DFT results

rhombohedral CaMnC₂O₆ in R3̄, no. 148 by r2SCAN+U -> theoretical density 3.18 g cm⁻³, energy above the lowest-energy combination of other phases -1 meV atom⁻¹; vs experiment: density = 3.12 g/cm³ (kutnohorite)
rhombohedral NbBa₂SbO₆ in R3, no. 146 by r²SCAN -> theoretical density 5.92 g cm⁻³, energy above the lowest-energy combination of other phases 104 meV atom⁻¹, cohesion energy 5.69 eV per atom
rhombohedral CuLuO₂ in R3̄m, no. 166 by r²SCAN -> theoretical density 7.76 g cm⁻³, energy above the lowest-energy combination of other phases 31 meV atom⁻¹, cohesion energy 6.05 eV per atom
cubic MoLiO₂ in Fd3̄m, no. 227 by r2SCAN+U+rVV10 -> theoretical density 5.27 g cm⁻³